We ran DFT (LDA) on GeSc2S2Te2 [R3m] and found that its density of states within about 0.2 eV of the Fermi level is 0.823 states/eV per atom.